Calculated properties

According to LDA (VWN), hexagonal Sc3In has a density of states within about 0.2 eV of the Fermi level of 1.987 states/eV per atom.

At the Stillinger-Weber (force field) level, orthorhombic HgZn5Se6 (C222, no. 21) shows a bulk modulus of 65 GPa.

According to vdW-DF2, cubic Nb6IrRh (Pm-3, no. 200) (remark: doubtful: it includes the strain energy of another functional's geometry) has a formation energy of -0.27 eV per atom.

At the DFT (r2SCAN) level, tetragonal YCo2Ag (P4/mmm, no. 123) (remark: doubtful: it relaxed to a cell whose proportions differ from the given one's by over 8%) shows a volume of 16.7 Å³ per atom.

According to HSEsol, rhombohedral ordered Mg0.6Hg0.4Te (R3m, no. 160) (at a pressure of 4 GPa) (remark: without LO-TO splitting) has a highest zone-center phonon frequency of 304 cm⁻¹.

At the DFT (r2SCAN) level, BaAu2As2 (P21/m) shows a formation energy of -0.63 eV per atom.

According to optB88-vdW, trigonal SnSeTe (P-3m1, no. 164) (at the lattice parameters of PtSeTe) has a theoretical band gap of 0.00 eV.

At the DFT (r2SCAN) level, cubic Ag3AsO4 (P-43n, no. 218) (under biaxial strain of +3% in the (001) plane, other dimensions fixed) (remark: without LO-TO splitting) shows a highest zone-center phonon frequency of 751 cm⁻¹.

At the r²SCAN+rVV10 level, trigonal Hf3STe5 (P3m1, no. 156) shows a lowest optical phonon at the zone centre (negative if imaginary) of 17.13 cm⁻¹.

At the HSE12 level, tetragonal LaAu2In2 (I4/mmm, no. 139) shows a density of states within about 0.2 eV of the Fermi level of 0.424 states/eV per atom.

According to DFT (r2SCAN), orthorhombic ordered Sn0.5Si0.5O2 (Cmmm, no. 65) has an elastic Debye temperature of 755.6 K.

At the optB88-vdW level, tetragonal BaLaFeO4 (I4mm, no. 107) (remark: doubtful: it includes the strain energy of another functional's geometry) shows a formation energy of -2.79 eV per atom.

At the hybrid DFT (HSE06) level, tetragonal Zr2NbAu (P4/mmm, no. 123) shows a volume of 20.0 Å³ per atom.

According to MACE-MPA-0 (machine-learned potential), tetragonal TiCu3In2 (P4/mmm, no. 123) has a formation energy of 0.03 eV per atom.

At the GW (G0W0@PBEsol) level, tetragonal MgCd4SeS4 (I-4, no. 82) shows a theoretical band gap of 2.17 eV.

According to PET-MAD-S 1.6 (machine-learned potential), tetragonal Hf4RhAg (P4/mmm, no. 123) has a shear modulus (Hill average) of 49.95 GPa, a Young's modulus (Hill average) of 131.6 GPa, an elastic constant C11 of 170.4 GPa, an elastic constant C12 of 84.69 GPa, an elastic constant C13 of 104.2 GPa and an elastic constant C33 of 155.8 GPa.